DFT results

Formula	Symmetry	System	Method	Remark	Result
Cu2PbO2	I41/amd	-	DFT (PBE)	doubtful	average high-frequency dielectric constant 9.530; direction-averaged n(0) 3.087
Al8Cu3Rh	C2	(001) biaxial strain, ε = +1.2%	MACE-MPA-0 (machine-learned potential)	-	total energy per atom referenced to zero strain 2.226 meV/atom; mean in-plane normal stress in the tension-positive convention 1.943 GPa